Q: What does r²SCAN+rVV10 give for a free-standing (100) slab of polar orthorhombic (Pca21) ZrO$_{2}$ with 6 cation layers (lutetium substituted for zirconium in the outermost cation layer, 2 Lu and 1 oxygen vacancy per 51 Å² (1×2) cell, bare surfaces, polar axis along c) (remark: this method missed its lab check; the doped film is only metastable; the doped film is only metastable with the dopants in the middle; includes a rearrangement of a face with the dopants in the middle)?
A: The E$_{seg}$ of Lu from mid-film, negative = favorable is -0.278 eV per Lu.

Task: estimate the one-shot HSE06 on r²SCAN+rVV10 orbitals and geometries result for a free-standing (100) slab of polar orthorhombic (Pca21) Hf$_{0.5}$Zr$_{0.5}$O$_{2}$ with 6 cation layers (c as polar axis, alternating Hf and Zr planes, 1×2 cell, no passivation, 2 Lu for Hf with 1 O vacancy per cell of 51 Å², dopants in the sub-surface cation layer at the face lower in vacuum level before doping) (remark: the same calculation in r2SCAN+rVV10 missed its lab check; the doped film is only metastable; includes a rearrangement of a face with the dopants in the middle).
Answer: E$_{seg}$ of Lu from mid-film, negative = favorable -0.123 eV per Lu